Calculated properties

Formula  Symmetry  Functional  Result
Hf7SiO16  P1  DFT (r2SCAN)  E_f -3.62 eV/atom
Pd5CdAl4  P4/mmm  DFT (r2SCAN)  ωp 7.22 eV; rms band velocity at the Fermi level 9.74 ×10⁵ m/s; ρ0λ product 9.37 ×10⁻¹⁶ Ω m²; minimum unscreened plasma frequency 6.79 eV; plasma frequency along the direction where it is highest 7.43 eV; best-axis ρλ 8.61 ×10⁻¹⁶ Ω m²
FeGa2VO6  C2/c  r²SCAN+U  closest Ga–O contact distance 1.84 Å; closest V–O contact distance 1.84 Å; closest Fe–O contact distance 2.11 Å
Ta7P4  C2/m  DFT (r2SCAN)  closest Ta–P contact distance 2.43 Å
Sc2HfRh4Zn  R-3m  DFT (r2SCAN)  imaginary part of the interband dielectric function at 0.5 eV 85; imaginary part of the interband dielectric function at 0.75 eV 54; imaginary part of the interband dielectric function at 1 eV 43; imaginary part of the interband dielectric function at 1.25 eV 32; imaginary part of the interband dielectric function at 1.5 eV 21; imaginary part of the interband dielectric function at 2 eV 12
Gd3CoGe2  Pnma  DFT (r2SCAN)  V/N 22.9 Å³ per atom
Tm5In3  P63/mcm  DFT (r2SCAN)  E_f -0.50 eV/atom
C5H13NO  P2_1/c  r²SCAN+rVV10  2p orbital population per C atom (occupied states) 3.0; carbon 2p band centre (filled states only, valence band top at zero) -4.03 eV; 1s orbital population per H atom (occupied states) 0.6; hydrogen 1s band centre (filled states only, valence band top at zero) -4.76 eV; 2p orbital population per O atom (occupied states) 5.0; oxygen 2p band centre (filled states only, valence band top at zero) -3.31 eV